{"formula": "orthorhombic CdK₂Pb", "sg": "Cmcm", "xc": "DFT (PBEsol)", "shear modulus (Hill average) [GPa]": 8.02, "Young's modulus (Hill average) [GPa]": 20.18, "Poisson's ratio (Hill average)": 0.258, "longitudinal speed of sound in a polycrystal [km/s]": 2.363, "transverse speed of sound in a polycrystal [km/s]": 1.349, "elastic Debye temperature [K]": 133.4}
{"formula": "rhombohedral Pb₃Te₄Zn", "sg": "R3̄m", "xc": "GFN1-xTB (tight binding)", "shear modulus (Hill average) [GPa]": 23.54, "Young's modulus (Hill average) [GPa]": 64.20, "elastic constant C11 [GPa]": 101.3, "elastic constant C12 [GPa]": 59.01, "elastic constant C13 [GPa]": 69.99, "elastic constant C33 [GPa]": 109.1}
{"formula": "tetragonal ordered Cd₀.₈Hg₀.₂O", "sg": "I4/m", "xc": "MACE-MPA-0 (machine-learned potential)", "shear modulus (Hill average) [GPa]": 32.72, "Young's modulus (Hill average) [GPa]": 89.91, "Poisson's ratio (Hill average)": 0.374, "longitudinal speed of sound in a polycrystal [km/s]": 4.324, "transverse speed of sound in a polycrystal [km/s]": 1.940, "elastic Debye temperature [K]": 270.6}
{"formula": "cubic AtBaNaO₆Sr", "sg": "F4̄3m", "xc": "DFT (PBEsol)", "shear modulus (Hill average) [GPa]": 24.62, "Young's modulus (Hill average) [GPa]": 67.19, "elastic constant C11 [GPa]": 165.5, "elastic constant C12 [GPa]": 41.24, "elastic constant C44 [GPa]": 11.72}
{"formula": "orthorhombic Co₂Ga₂Sr", "sg": "Fddd", "xc": "DFT (PBEsol)", "shear modulus (Hill average) [GPa]": 26.64, "Young's modulus (Hill average) [GPa]": 72.14, "Poisson's ratio (Hill average)": 0.354, "longitudinal speed of sound in a polycrystal [km/s]": 4.268, "transverse speed of sound in a polycrystal [km/s]": 2.030, "elastic Debye temperature [K]": 260.8}
{"formula": "InAlPSb", "sg": "P-4m2", "xc": "PET-MAD-S 1.6 (machine-learned potential)", "shear modulus (Hill average) [GPa]": 29.03, "Young's modulus (Hill average) [GPa]": 74.60, "elastic constant C11 [GPa]": 101.1, "elastic constant C12 [GPa]": 27.35, "elastic constant C13 [GPa]": 44.75, "elastic constant C33 [GPa]": 84.33}
{"formula": "rhombohedral Al₃As₅BIn", "sg": "R3m", "xc": "MACE-MPA-0 (machine-learned potential)", "shear modulus (Hill average) [GPa]": 28.86, "Young's modulus (Hill average) [GPa]": 76.43, "elastic constant C11 [GPa]": 117.7, "elastic constant C12 [GPa]": 55.94, "elastic constant C13 [GPa]": 42.58, "elastic constant C33 [GPa]": 134.9}
{"formula": "AlW4Mo5", "sg": "P4/mmm", "xc": "EAM (force field)", "shear modulus (Hill average) [GPa]": 113.2, "Young's modulus (Hill average) [GPa]": 293.5, "elastic constant C11 [GPa]": 415.0, "elastic constant C12 [GPa]": 164.9, "elastic constant C13 [GPa]": 160.1, "elastic constant C33 [GPa]": 368.1}
{"formula": "cubic AlCoMnPt", "sg": "F4̄3m", "xc": "SevenNet-l3i5 (machine-learned potential)", "shear modulus (Hill average) [GPa]": 23.38, "Young's modulus (Hill average) [GPa]": 67.12, "elastic constant C11 [GPa]": 178.7, "elastic constant C12 [GPa]": 170.1, "elastic constant C44 [GPa]": 58.79, "Poisson's ratio (Hill average)": 0.435}
{"formula": "monoclinic ordered Zn₀.₈Hg₀.₂S₀.₄Te₀.₆", "sg": "Cm", "xc": "MACE-MPA-0 (machine-learned potential)", "shear modulus (Hill average) [GPa]": 20.31, "Young's modulus (Hill average) [GPa]": 53.17, "Poisson's ratio (Hill average)": 0.309, "longitudinal speed of sound in a polycrystal [km/s]": 3.620, "transverse speed of sound in a polycrystal [km/s]": 1.903, "elastic Debye temperature [K]": 211.4}
{"formula": "tetragonal B₂Co₉Ge₄", "sg": "I4̄2m", "xc": "SevenNet-0 (machine-learned potential)", "shear modulus (Hill average) [GPa]": 52.54, "Young's modulus (Hill average) [GPa]": 144.2, "elastic constant C11 [GPa]": 285.7, "elastic constant C12 [GPa]": 174.5, "elastic constant C13 [GPa]": 134.9, "elastic constant C33 [GPa]": 244.4}
{"formula": "tetragonal HfMo₃N₂", "sg": "P4mm", "xc": "PET-OMat-S (machine-learned potential)", "shear modulus (Hill average) [GPa]": 123.7, "Young's modulus (Hill average) [GPa]": 320.3, "elastic constant C11 [GPa]": 391.0, "elastic constant C12 [GPa]": 202.4, "elastic constant C13 [GPa]": 172.4, "elastic constant C33 [GPa]": 462.7}
{"formula": "KUF6", "sg": "R-3", "xc": "SevenNet-0 (machine-learned potential)", "shear modulus (Hill average) [GPa]": 3.36, "Young's modulus (Hill average) [GPa]": 9.34, "elastic constant C11 [GPa]": 24.73, "elastic constant C12 [GPa]": 15.10, "elastic constant C13 [GPa]": 6.42, "elastic constant C33 [GPa]": 25.11}
{"formula": "SrAg4Ge3", "sg": "P4/mmm", "xc": "MACE-MPA-0 (machine-learned potential)", "shear modulus (Hill average) [GPa]": 22.08, "Young's modulus (Hill average) [GPa]": 59.09, "elastic constant C11 [GPa]": 100.2, "elastic constant C12 [GPa]": 30.74, "elastic constant C13 [GPa]": 48.11, "elastic constant C33 [GPa]": 92.88}
{"formula": "InGa2B2As5", "sg": "R3m", "xc": "MACE-MPA-0 (machine-learned potential)", "shear modulus (Hill average) [GPa]": 28.52, "Young's modulus (Hill average) [GPa]": 74.96, "elastic constant C11 [GPa]": 104.4, "elastic constant C12 [GPa]": 46.87, "elastic constant C13 [GPa]": 44.90, "elastic constant C33 [GPa]": 124.1}
{"formula": "cubic Fe₃NbTe₄", "sg": "P4̄3m", "xc": "PET-OMat-S (machine-learned potential)", "shear modulus (Hill average) [GPa]": 8.89, "Young's modulus (Hill average) [GPa]": 23.70, "elastic constant C11 [GPa]": 34.20, "elastic constant C12 [GPa]": 18.46, "elastic constant C44 [GPa]": 9.64, "Poisson's ratio (Hill average)": 0.333}
{"formula": "tetragonal O₃TeZn₄", "sg": "I4̄2m", "xc": "MACE-MPA-0 (machine-learned potential)", "shear modulus (Hill average) [GPa]": 32.26, "Young's modulus (Hill average) [GPa]": 86.19, "elastic constant C11 [GPa]": 114.0, "elastic constant C12 [GPa]": 72.08, "elastic constant C13 [GPa]": 76.10, "elastic constant C33 [GPa]": 110.5}
{"formula": "tetragonal Al₄Ge₂MnY₂", "sg": "I4/mmm", "xc": "SevenNet-0 (machine-learned potential)", "shear modulus (Hill average) [GPa]": 27.05, "Young's modulus (Hill average) [GPa]": 73.86, "elastic constant C11 [GPa]": 131.4, "elastic constant C12 [GPa]": 77.00, "elastic constant C13 [GPa]": 69.00, "elastic constant C33 [GPa]": 128.3}
{"formula": "Co3AgCu4", "sg": "Cm", "xc": "EAM (force field)", "shear modulus (Hill average) [GPa]": 37.30, "Young's modulus (Hill average) [GPa]": 102.1, "Poisson's ratio (Hill average)": 0.369, "longitudinal speed of sound in a polycrystal [km/s]": 4.468, "transverse speed of sound in a polycrystal [km/s]": 2.035, "elastic Debye temperature [K]": 294.9}
{"formula": "VW7", "sg": "P4/mmm", "xc": "PET-OMat-S (machine-learned potential)", "shear modulus (Hill average) [GPa]": 126.1, "Young's modulus (Hill average) [GPa]": 329.2, "elastic constant C11 [GPa]": 446.6, "elastic constant C12 [GPa]": 209.3, "elastic constant C13 [GPa]": 187.9, "elastic constant C33 [GPa]": 471.0}
{"formula": "monoclinic Al₇As₃P₂Sb₂", "sg": "Cm", "xc": "PET-OMat-S (machine-learned potential)", "shear modulus (Hill average) [GPa]": 37.57, "Young's modulus (Hill average) [GPa]": 94.28, "Poisson's ratio (Hill average)": 0.255, "Vickers hardness (empirical estimate) [GPa]": 5.673, "longitudinal speed of sound in a polycrystal [km/s]": 5.718, "transverse speed of sound in a polycrystal [km/s]": 3.281}
{"formula": "Pb7SSe4Te2", "sg": "R-3m", "xc": "PET-OMat-S (machine-learned potential)", "shear modulus (Hill average) [GPa]": 21.75, "Young's modulus (Hill average) [GPa]": 55.97, "elastic constant C11 [GPa]": 71.28, "elastic constant C12 [GPa]": 25.29, "elastic constant C13 [GPa]": 35.05, "elastic constant C33 [GPa]": 60.65}
{"formula": "tetragonal GePdPtSi", "sg": "P4mm", "xc": "MACE-MPA-0 (machine-learned potential)", "shear modulus (Hill average) [GPa]": 52.05, "Young's modulus (Hill average) [GPa]": 139.6, "elastic constant C11 [GPa]": 174.5, "elastic constant C12 [GPa]": 128.1, "elastic constant C13 [GPa]": 104.7, "elastic constant C33 [GPa]": 318.7}
{"formula": "tetragonal BiBrNdO₄Sb", "sg": "I4/mmm", "xc": "MACE-MPA-0 (machine-learned potential)", "shear modulus (Hill average) [GPa]": 27.83, "Young's modulus (Hill average) [GPa]": 74.40, "elastic constant C11 [GPa]": 199.1, "elastic constant C12 [GPa]": 51.22, "elastic constant C13 [GPa]": 37.12, "elastic constant C33 [GPa]": 88.72}